vacant O site near the boundary between non-crystalline Al2O3 and non-crystalline SiO2, distance from interface 1 into the amorphous Al2O3: 1.2 Å
functional: HSE
remark: one site in one model; includes a wider rearrangement of the stack; an unsure charge correction; a lower structure may be missing; this method missed its lab check
(+2/0) charge transition level above the VBM of amorphous Al2O3: 3.96 eV

a Ga vacancy near the interface of Al2O3 on In0.5Ga0.5As(110), 5.0 Å into the In0.5Ga0.5As from interface 1, the upper (110) face of In0.5Ga0.5As against Al2O3, at a site bonded to 4 As
functional: HSE
remark: one site in one model; one charge is only metastable; the defect moves or rebonds away from this site; not converged with the cell's size; this method missed its lab check
(0/-1) charge transition level above the VBM of amorphous Al2O3: 4.71 eV
EC − Et (0/-1, a-Al2O3): 0.73 eV

interstitial O near the interface of amorphous ZrO2 on amorphous Al2O3, 3.2 Å into the amorphous ZrO2 from interface 2, bonded to 2 O at charge +2, bonded to 3 Zr at charge -2
functional: HSE
remark: one site in one model; this method missed its lab check
(0/-2) charge transition level above the VBM of amorphous Al2O3: 1.41 eV
EC − Et (0/-2, a-Al2O3): 4.02 eV

interstitial H close to the interface of Al2O3 on the In-terminated (001) surface of InAs, 2.1 Å into the InAs from interface 2, the lower cation-terminated (001) face of InAs against Al2O3, bonded to 1 As at charge +1, bonded to 1 In at charge -1
functional: HSE
remark: one site in one model; one charge is only metastable; includes a wider rearrangement of the stack; not converged with the cell's size; a charge may be bound only by the small cell; this method missed its lab check
(0/-1) charge transition level above the VBM of amorphous Al2O3: 2.17 eV
EC − Et (0/-1, a-Al2O3): 3.27 eV

silicon vacancy close to the Si(001)/Al2O3 interface, 0.4 Å into the Si from interface 2, the lower (001) face of Si against Al2O3, at a site bonded to 2 O + 2 Si
functional: HSE
remark: one site in one model; includes a wider rearrangement of the stack; not converged with the cell's size; this method missed its lab check
(-1/-2) charge transition level above the VBM of amorphous Al2O3: 4.31 eV
EC − Et (-1/-2, a-Al2O3): 1.13 eV

an O vacancy near the interface of amorphous Al2O3 on monolayer MoS2, 4.4 Å into the amorphous Al2O3 from interface 1, at a site bonded to 3 Al
functional: HSE06+D3(BJ)
remark: one site in one model; one charge is only metastable; includes a wider rearrangement of the stack; not converged with the cell's size; a lower structure may be missing; this method missed its lab check
(+2/0) charge transition level above the VBM of amorphous Al2O3: 3.37 eV
EC − Et (+2/0, a-Al2O3): 2.07 eV